Within r2SCAN, an O atom (bonded to 2 In and 1 Ga; 3.75 Å from the defect) at interstitial H (charge -1; as a hydroxyl; nearest metals Ga at 2.5 Å, In at 2.8 Å, Zn at 3.1 Å, Ga at 3.2 Å and Zn at 5.4 Å) in low-density a-InGaZnO₄ (ρ = 5.24 g/cm³) (remark: such values missed their lab check; a learned potential made the glass; it may ionize in a larger cell; metals trap two of the electrons, and in HSE06 such forms are almost never as stable as charge +1; includes a lasting rearrangement of the glass) is found to have a quadrupole coupling C_Q of ¹⁷O of 4.38 MHz and a field-gradient asymmetry η of 0.85.